Formula & Space group & System & Theory & Remark & Result \\
\hline
Sc3AlN & Pm-3m & neutral Al-on-N antisite, 40-atom cell & rVV10 & - & D(E) averaged from about 0.4 eV below to about 0.4 eV above EF 0.479 states/eV per atom \\
CuAl3 & P4/mmm & - & GGA-PBEsol & doubtful: the k-mesh, or the interpolation on it, may be too coarse & D(E) averaged from about 0.2 eV below to about 0.2 eV above EF 0.293 states/eV per atom \\